## L21 MnPd₂In, pressurized to 2.5 GPa
DFT (PBEsol) results
net moment: 1.03 μB per atom

## mercury telluride (space group #216), +3% [111] uniaxial strain
Stillinger-Weber (force field) results
energy relative to the unstrained cell: 4.359 meV/atom
uniaxial stress, positive in tension: 1.403 GPa

## W₄Mo (space group #12)
DFT (PBEsol) results
calculated band gap: 0.00 eV

## ScGe₂SbTe₅ (space group #8)
PET-OMat-S (machine-learned potential) results
energy of formation: -0.38 eV per atom

## TaRh₂Cu (space group #225)
hybrid DFT (HSE06) results
calculated band gap: 0.00 eV

## KMg₄As₃ (space group #166)
PBEsol+D3 results
lowest optical phonon at the zone centre (negative if imaginary): 73.30 cm⁻¹

## Sn₃InO (space group #221), (001)-plane biaxial strain: +1%
hybrid DFT (HSE06) results
volume: 23.2 Å³ per atom

## CsKRb₂Ag₄Te₄ (space group #107)
MACE-MPA-0 (machine-learned potential) results
bulk modulus: 18 GPa